| compound | case | functional | remark | binding energy (positive if bound) relative to 2 separate atoms of interstitial H 5.5 Å into the amorphous Al2O3 (Fermi level at mid-gap of GaAs) [eV] | binding energy (positive if bound) relative to 2 separate atoms of interstitial H 5.5 Å into the amorphous Al2O3 (Fermi level at the CBM of GaAs) [eV] |
|---|---|---|---|---|---|
| an O vacancy with added 2 H near the interface of Al2O3 on Ga-terminated GaAs(001) | 0.1 Å into the amorphous Al2O3 from interface 1, the upper cation-terminated (001) face of GaAs against Al2O3 | r²SCAN | one site in one model; includes a wider rearrangement of the stack; a lower structure may be missing; not checked against measurements | 0.38 | 1.61 |